[DFT (r2SCAN)] indium(III) phosphide, Si_In–O_P pair, most favourable atomic arrangement for each defect charge: relaxation volume of the defect with charge 0 = -33.8 Å3, biaxial strain coefficient of the defect formation energy ((001) plane, tensile positive), lowest value over all orientations, charge state 0 = 62 meV/%, biaxial strain coefficient of the defect formation energy ((001) plane, tensile positive), highest value over all orientations, charge state 0 = 267 meV/%, strain derivative of the defect formation energy for uniaxial stress along [110] (tensile strain positive), charge state 0, minimum over defect orientations = -2 meV/%, highest slope of formation energy vs. tensile strain among defect orientations, uniaxial stress along [110], charge 0 = 154 meV/%
[r²SCAN with half a core hole] amorphous oxide of Ga and Zn in the atomic ratio 1:2, O atom (of a hydroxyl; neighbours Ga at 1.94 Å (which has 5 O), Ga at 2.03 Å (6 O), Zn at 2.10 Å (4 O); H at 0.973 Å; 0.97 Å from the defect) at interstitial H (charge +1; as a hydroxyl; nearest metals Ga at 2.5 Å, Zn at 2.6 Å, Zn at 2.7 Å, Ga at 2.8 Å and Zn at 3.0 Å), spectrum broadened by 1 eV, photon energies calibrated using the experimental ZnO peak (remark: not checked against measurements; a learned potential made the glass; includes a lasting rearrangement of the glass): O K-edge absorption cross section at the 1st of 3 peaks = 1.37 Mb, absolute height of the 2nd of 3 peaks in the oxygen K-edge absorption spectrum = 1.03 Mb, O K-edge absorption cross section at the 3rd of 3 peaks = 0.80 Mb
[DFT (r2SCAN)] amorphous phase of In-Ga-Zn-O with 1:4:1 cation stoichiometry, O atom (bonded to 3 Ga at 1.81 to 1.94 Å), quenched, defect-free, sample ID 4 (remark: such values missed their lab check; a learned potential made the glass): C_Q(¹⁷O) = 6.60 MHz, η_Q = 0.20
[rev-vdW-DF2] Ru(0001), with a quarter layer of O in hcp hollows (2×2), band of the antisymmetric W-F stretch of F bonded to W (one mode per cell) at the reacting site after the step WF6 → WF5* + F*, cell covering 1.0 square nanometres (remark: the product may have lower forms): d_avg of the bonds involved in the stretching mode = 1.847 Å
[r²SCAN-D4/SMD//B3LYP-D4] the aqueous cleavage of the B-O bond of B(OH)2-OSi(OH)3 (a cluster model of borosilicate glass) by OH⁻, 6 further explicit waters, etchant at 1 mol/L, associative path (remark: this method missed its lab check): reactant-complex free energy at 25 °C, referenced to the free reactants = -35.4 kJ/mol, Gibbs free energy of the first transition state (B-O bond formation) relative to the separated reactants at 25 °C = -1.0 kJ/mol, relative Gibbs energy of intermediate 1 (adduct, 25 °C, separated reactants = 0) = -8.4 kJ/mol, free energy at 25 °C of the second activated complex (2 hydrogen transfers) relative to the sum of the individual reactant free energies = -8.4 kJ/mol, ΔG(separated reactants → adduct Int2) at 25 °C = -38.1 kJ/mol, Gibbs free energy of TS3 (B-O bond cleavage) relative to the separated reactants at 25 °C = -0.3 kJ/mol
[r²SCAN on HSE06 geometries] theta-aluminium oxide (#12), Si_Al–Mg_Al pair, charge -1, spin 1/2, on the Al site with 4 O at a mean 1.77 Å and the Al site with 6 O at a mean 1.93 Å, about C1 symmetry, nucleus: O with 1 Si at 1.71 Å and 2 Al at 1.82 to 1.84 Å, 1.71 Å from the atom with the most spin (remark: this charge is never the stable one): ¹⁷O NQCC = 3.66 MHz, Voronoi atomic spin population ρ = 0.104 electrons
[rev-vdW-DF2 with HSE06 band edges] gallium aluminum antimonide GaAlSb₂ (#115), Cr_Ga defect, ordered alloy, chemical potentials referenced to the elemental phases (remark: not checked against measurements): defect formation energy E^f for a mid-gap Fermi level = 1.98 eV, equilibrium charge state for a mid-gap Fermi level = 0.00 e
[ωB97X-D3(BJ)] transition state of the gas-phase protolysis MoHCp(CO)3 + HI → MoHI(CO)3 + CpH, via the spin-singlet route: breaking Mo–C bond length = 2.26 Å, Mayer bond index of the breaking Mo···C bond = 1.97, breaking H–I bond length = 2.38 Å, Mayer bond index of the breaking H···I bond = 0.27, interatomic distance R(Mo-I) of the incipient bond = 3.83 Å, Mo–I Mayer bond order (forming bond) = 0.18
[DFT-PBEsol] bismuth at the Σ7 (321)[1̄11] symmetric tilt grain boundary in fcc copper, areal solute density 1/0.96 nm⁻² (remark: the same calculation in r2SCAN missed its lab check): solute segregation energy to the lowest-energy site from a substitutional site in bulk Cu (negative if bound) = -1.26 eV
[DFT (r2SCAN)] NiAl3 (Pnma), cementite-type structure, axes c < a < b, in shear on (110) along [001], other stresses relaxed: effective elastic constant of the slowest sound wave at shear strain γ = 12.2% = 14.8 GPa
[ωB97M-V/SMD//B3LYP-D4] reaction in which H₂O₂ oxidizes the Si-Si bond of the silicon model cluster Si(SiH₃)(OH)₂-SiH₃ in water, 1 M etchant, +4 explicit H2O, multi-step oxidation (remark: this method missed its lab check): reactant-complex free energy at 25 °C, referenced to the free reactants = 17.9 kJ/mol, Gibbs free energy change for forming the intermediate adduct from the separated reactants at 25 °C = 72.5 kJ/mol, ΔG(TS2) vs. separated reactants (Si–O formation, Si–Si and O–O scission, H transfer, 25 °C) = 89.3 kJ/mol, G(product complex) − G(separated reactants) at 25 °C = -534.8 kJ/mol
[RPBE//rev-vdW-DF2] reaction Ir(cod)(Cp)* + O* → Ir(cyclo[CCHCHCHCH])(cod)* + OH* on Ir(211) precovered with 7.7 O per nm², 1.82 nm² cell, cod: 1,5-cyclooctadiene (remark: the barrier may be too low, as DFT didn't follow the whole path): E_act vs. separately adsorbed reactants = 0.84 eV
[binary-encounter-Bethe (BEB) theory on G0W0 levels//ωB97X-D3(BJ)] gaseous GeCl4(PMe3), name: tetrachloro(trimethylphosphine)germanium (remark: not checked against measurements): electron-impact ionisation rate coefficient for Maxwellian electrons at kT = 2 eV = 7.1e-16 m³/s, electron-impact ionisation rate coefficient for Maxwellian electrons at kT = 3 eV = 6.2e-15 m³/s, electron-impact ionisation rate coefficient for Maxwellian electrons at kT = 5 eV = 4.2e-14 m³/s, electron-impact ionisation rate coefficient for Maxwellian electrons at kT = 10 eV = 2.2e-13 m³/s
[r²SCAN+rVV10] Zn₀.₆₇Mg₀.₃₃O:Si with compensating cation vacancies, layered hexagonal with the layers fixed flat, cation-site fractions 2.08% Si and 2.08% vacant, stress-free, Zn₃₀Mg₁₆SiO₄₈ SQS supercell, one configuration: effective coordination number (ECN) of Zn = 4.5, mean interatomic distance from Zn to its bonded neighbors = 2.029 Å, effective coordination number (ECN) of Mg = 4.8, mean interatomic distance from Mg to its bonded neighbors = 2.027 Å, effective coordination number (ECN) of Si = 4.5, mean interatomic distance from Si to its bonded neighbors = 1.729 Å
[DFT (r2SCAN)] 2H-tungsten disulphide, C_S–C_S pair, 2H polytype, at the measured lattice, charge -2, D3h symmetry, local vibrational mode: the 5th highest of 5, mostly of atoms other than the defect's C and C, in a phonon gap (remark: its lab check passed, but had no case like this): harmonic wavenumber = 195 cm⁻¹, harmonic frequency with both ¹²C atoms of the defect replaced by ¹³C = 195 cm⁻¹
[PBEsol on HSE06 geometries] beta-Ga2O3 (C2/m), Ca on Ga's site, charge +1, spin 1, on the Ga site with 6 O at a mean 2.00 Å, about C1 symmetry, nucleus: Ga with 4 O at 1.81 to 1.88 Å, 4.99 Å from the atom with the most spin (remark: the isotropic part lacks core polarization): isotropic hyperfine parameter a(⁶⁹Ga) = -23.6 MHz, dipolar hyperfine coupling T(⁶⁹Ga) (A∥ = A_iso + 2T) = -0.57 MHz
[DFT (r2SCAN)] Os₂Al₃ intermetallic (#139), freestanding 0.22 nm (110) film, thickness of 1 atomic plane (remark: this method missed its lab check on elements' work functions; magnetic here, unlike the bulk, perhaps spuriously): work function = 4.90 eV
[RPBE] O monomer on Zn(0001) (remark: not checked against measurements): energy change on adsorbing an isolated atom on the surface (negative if bound) = -4.737 eV
[optB86b-vdW] AbBcA BaCcB configuration of double-layer In₂S₃ (α-In₂Se₃ structure type, outer cations tetrahedral, inner cations octahedral), compressive normal stress of 4 GPa across the layers, letters run bottom to top, capital letters denote anions (remark: not checked against measurements; a layer's own planes slip at some shifts, so it may keep its form only by symmetry): energy of the valence band top measured from the vacuum level above = -5.239 eV, conduction-band minimum (CBM) measured from the upper-surface vacuum level = -4.607 eV
[DFT (r2SCAN)] V_O near the a-Al₂O₃/β-Ga₂O₃(2̄01) interface, 3.7 Å deep in the a-Al₂O₃ layer measured from interface 1, bonded to 3 Al (remark: one site in one model; one charge is only metastable; the same calculation in HSE06 missed its lab check): ε(+1/0) above the β-Ga₂O₃ valence band maximum = 3.28 eV
[hybrid DFT (HSE06)] interstitial H near the interface of SiO2 on the polar faces of 4H-SiC (model 3), 4.9 Å into the 4H-SiC from interface 1, the Si face, (0001), of 4H-SiC against SiO2, bonded to 1 C + 1 Si at charge +1, bonded to 3 Si at charge -1 (remark: one site in one model; shallow levels aren't counted): equilibrium charge state for E_F = E_VBM of 4H-SiC = 1 e, q(E_F = E_C), 4H-SiC = -1 e
[HISS] wurtzite beryllia (#186), V_O defect, net magnetization 0 μB (q = 0), 1 μB (q = -1) (remark: one charge is never the lowest (negative U); such values missed their lab check): E(q = 0, R_eq of q = -1) − E(q = 0, R_eq of q = 0) = 1.75 eV, S (q = 0, from the q = -1 geometry) = 20, effective mode energy in charge state 0, one-dimensional 0/-1 configuration coordinate = 80 meV, E(q = -1, R_eq of q = 0) − E(q = -1, R_eq of q = -1) = 1.53 eV, S (q = -1, from the q = 0 geometry) = 18, effective mode energy in charge state -1, one-dimensional 0/-1 configuration coordinate = 77 meV
[hybrid DFT (HSE06)] N_O with added H near the a-SiO₂/a-InGaZnO₄ interface, at a depth of 3.0 Å in amorphous InGaZnO₄ from interface 1 (remark: one site in one model; includes a wider rearrangement of the stack; an unsure charge correction; the passivant doesn't stay bonded at the defect; not checked against measurements): passivation reaction energy referenced to H₂ molecules, with the Fermi level at mid-gap of amorphous InGaZnO₄ (negative = exothermic) = -2.12 eV
[harmonic transition-state theory on rev-vdW-DF2] the reaction AlH(N(CH3)2)* → Al(N(CH3)2)* + H* on Al/Ru-terminated RuAl(110) (remark: this method missed its lab check on barriers): 200 °C forward rate constant, log10(k/s⁻¹) = 11.9, 300 °C forward rate constant, log10(k/s⁻¹) = 12.2, 400 °C forward rate constant, log10(k/s⁻¹) = 12.4
[DD-RSH-CAM] monoclinic hafnium dioxide (#14), Zr_Hf defect (remark: a charge may not be stable; a further charge may be stable): minimum stable charge state = -2 e
[RPBE] a single Mn adatom on Ta(110) under 3% of biaxial compression (remark: the same calculation in r2SCAN+rVV10 missed its lab check on metal adatoms): energy change on adsorbing an isolated atom on the surface (negative if bound) = -3.042 eV
[r²SCAN-D4/SMD//B3LYP-D4] aqueous cleavage of the Sn-O bond of Sn(OH)3-OGa(OH)2(H2O) (a cluster model of an oxide of In, Ga, Zn or Sn, such as IGZO or ITO) by H2O2 (keeping its O-O bond), 3 additional explicit waters, etchant concentration 1 mol/L, via initial coordination of the entering group to the metal (remark: this method missed its lab check; the metal has fewer neighbors than in many solids, so may react far more easily than its film; the metal may hold too few waters; ωB97M-V's barriers on metals are below measured ones; forms with a further bridge, which can be much lower, were left out): decadic logarithm of the Eyring–Polanyi rate per bond in s⁻¹ at 25 °C with etchant at 1 mol dm⁻³ = 4.7
[r²SCAN ΔSCF on r²SCAN+rVV10 geometries] pristine Ag(111), Cl atom (in Cl4Mo; bonded to Mo, and to Ag of the surface; one of 3 alike) of the adsorbed product of the step MoCl5 → MoCl4* + Cl*, adsorbed at a surface density of 0.87 × 10¹⁴ per cm² (remark: its lab check passed, but had no case like this; may be in another magnetic state; the product may have lower forms; may include a change of magnetic state): Cl 2p3/2 core-level binding energy (CLBE, Fermi-level reference, aligned to one measured peak) = 196.45 eV
[ωB97M-V/SMD//B3LYP-D4] first transition state in the aqueous oxidation of the Si-H bond of Si(SiH3)3-H (a cluster model of silicon) by HO2⁻, 4 further explicit waters, etchant at 1 mol/L, multistep oxidation; at this point: Si-O forms: Si(central)–H(leaving) Wiberg index = 0.83, intrinsic atomic orbital (IAO) charge on the Si center = 0.11 e, IAO partial charge of the leaving hydrogen atom = -0.22 e, Si-O Wiberg bond order (forming bond) = 0.16
[hybrid DFT (HSE06)] cubic yttrium(III) oxide (#206), P_O defect: shortest P–O bond length, q = +7 = 1.53 Å, off-center distance of the P dopant, charge state +7 = 2.36 Å
[HSE06 on r²SCAN geometries] amorphous In-Zn oxide (In:Zn = 1:1), O atom (bonded to 2 In and 2 Zn; 2.83 Å from the defect) at an O vacancy holding one H (charge +1; as H on metal; the missing O was bonded to 1 In and 2 Zn; nearest metals Zn at 1.8 Å, Zn at 1.9 Å, In at 2.4 Å, In at 3.4 Å and Zn at 3.5 Å) (remark: such values missed their lab check; a learned potential made the glass): C_Q(¹⁷O) = -2.31 MHz
[ωB97M-V/C-PCM//B3LYP-D4] aqueous Si-N bond scission in Si(NH₂)₂(OH)-NHSiH₃ (a cluster representing silicon nitride) by H₃PO₄ in the presence of H₃O⁺, 3 additional explicit water molecules, 1 M preassociated etchant, associative pathway (remark: this method missed its lab check): G(INT3, adduct) − G(separated reactants) at 25 °C = -70.0 kJ/mol